We ran AM05 on RuPdGe [P4/nmm] (+3% (001) biaxial strain) and found that its total magnetic moment per atom is 0.00 μB/atom.
When VReTe4 [P-6m2] (at 0.5 gigapascals) is calculated with LDA, the total magnetic moment per atom is 0.11 μB/atom.
We ran MS2 on FeIrMn2 [Fm-3m] and found that its total magnetic moment per atom is 1.76 μB/atom.
We ran LDA on MnFeNi2 [Pmmm] (remark: not the ground state) and found that its total magnetic moment per atom is 1.38 μB/atom.
When CdCuO2 [P3m1] (+1.6% uniaxial strain along [0001]) is calculated with RPBE+D3, the total magnetic moment per atom is 0.17 μB/atom.
We ran PBE on AgCuO4 [Imma] and found that its total magnetic moment per atom is 0.03 μB/atom.
We ran BLYP on CoAg2Al3 [P3m1] (spins antiparallel between neighbouring (0001) planes) and found that its total magnetic moment per atom is 0.00 μB/atom.
When Fe3Pd2 [I4/mmm] is calculated with PBEsol, the total magnetic moment per atom is 1.73 μB/atom.
When Mg2Co2Ir2O9 [P-3c1] is calculated with r2SCAN, the total magnetic moment per atom is 0.13 μB/atom.
We ran PBEsol+U on Na6MnTe4 [P63mc] (ferromagnetic configuration) and found that its total magnetic moment per atom is 0.45 μB/atom.
When Ag2CoAl [Fm-3m] is calculated with WC, the total magnetic moment per atom is 0.33 μB/atom.
When Sr2NiWO6 [P4/mcc] is calculated with LDA (remark: not the ground state), the total magnetic moment per atom is 0.10 μB/atom.